monoclinic KMgFe(PO4)2 (space group P21/c, no. 14) / r²SCAN+U / volumetric mass density: 3.07 g/cm^3 / energy above the convex hull of competing phases: -8 meV atom⁻¹
monoclinic Sn2OS3 (space group P21/m, no. 11) / r²SCAN+rVV10 / volumetric mass density: 4.57 g/cm^3 / energy above the convex hull of competing phases: 93 meV atom⁻¹ / E_coh per atom: 3.96 eV/atom
orthorhombic Ta3N2 (space group Pmn21, no. 31) / r2SCAN meta-GGA / volumetric mass density: 15.45 g/cm^3 / energy above the convex hull of competing phases: 63 meV atom⁻¹ / E_coh per atom: 7.79 eV/atom / density of states at the Fermi level: 0.25 per eV per atom
tetragonal MoMnCo2 (space group P42/mmc, no. 131) / r2SCAN meta-GGA / volumetric mass density: 8.96 g/cm^3 / energy above the convex hull of competing phases: 238 meV atom⁻¹ / E_coh per atom: 4.45 eV/atom / density of states at the Fermi level: 0.66 per eV per atom
tetragonal MnNb2MoN2 (space group P4mm, no. 99) / r2SCAN meta-GGA / volumetric mass density: 8.53 g/cm^3 / E_coh per atom: 6.02 eV/atom / density of states at the Fermi level: 0.495 per eV per atom
monoclinic Ni3InP5 (space group P2/m, no. 10) / r²SCAN+rVV10 / volumetric mass density: 5.62 g/cm^3 / energy above the convex hull of competing phases: 109 meV atom⁻¹ / E_coh per atom: 4.24 eV/atom / density of states at the Fermi level: 0.22 per eV per atom
orthorhombic Sr2Ru2O7 (space group Ima2, no. 46) / r2SCAN meta-GGA / volumetric mass density: 5.68 g/cm^3 / energy above the convex hull of competing phases: 22 meV atom⁻¹ / E_coh per atom: 5.23 eV/atom
tetragonal Ru2TeO6 (space group P42/mnm, no. 136) / r2SCAN meta-GGA / volumetric mass density: 6.99 g/cm^3 / E_coh per atom: 4.61 eV/atom / density of states at the Fermi level: 0.293 per eV per atom
HfZr2N4 (space group Pnma) / r2SCAN meta-GGA / volumetric mass density: 7.93 g/cm^3 / energy above the convex hull of competing phases: 29 meV atom⁻¹ / E_coh per atom: 7.07 eV/atom
orthorhombic CoNiIn3 (space group C222, no. 21) / r2SCAN meta-GGA / volumetric mass density: 8.55 g/cm^3 / energy above the convex hull of competing phases: 51 meV atom⁻¹ / E_coh per atom: 3.39 eV/atom / density of states at the Fermi level: 0.42 per eV per atom
monoclinic LiCrBO3(OH) (space group Cc, no. 9) / r²SCAN+U / volumetric mass density: 3.72 g/cm^3 / energy above the convex hull of competing phases: 58 meV atom⁻¹
Ga3Bi5 (space group R3m) / r²SCAN+rVV10 / volumetric mass density: 7.96 g/cm^3 / energy above the convex hull of competing phases: 57 meV atom⁻¹ / E_coh per atom: 2.67 eV/atom / density of states at the Fermi level: 0.11 per eV per atom